{"formula": "Mo(110) (bare) versus β-phase Si3N4(0001) terminated by OH at 6.0 per nm² and NH at 6.0 per nm²", "case": "initial uptake of MoCl5 after the inhibitor acetylacetone (enol) (100 Pa; a layer with a one-molecule gap in each cell wherever it stays), precursor partial pressure 10 Pa", "xc": "transition-state theory on r²SCAN+rVV10 (no better than guessing on published processes)", "remark": "this method missed its lab check on sticking probabilities; first steps on ideal surfaces, not a film's selectivity; the limits are for a further step that takes 1 s or no time; the slab has a lower form; this approach missed its lab check on selectivity; uptake on Mo(110) may be too high; uptake on hydroxylated Si3N4 may be too high", "lower limit of log10 of the uptake rate on Mo(110) over that on hydroxylated Si3N4 (250 °C)": 0.0, "upper limit of log10 of the uptake rate on Mo(110) over that on hydroxylated Si3N4 (250 °C)": 4.8}